m-HfO2, Se(O), O site type: 3 × Hf at mean 2.08 Å, spin polarization 0 μB at q = +2 and 1 μB at q = +1
functional: DD-r2SCAN + one-dimensional multiphonon theory with HSE06 coupling
remark: it has rearranged away from the named sites; a lower electronic state was found; one charge is never the lowest (negative U); the host also self-traps holes; depends on where the coupling is taken; such values missed their lab check badly, and real capture can be far faster
direct multiphonon capture cross-section at 300 K (hole capture at charge +1): 2.6e-19 cm²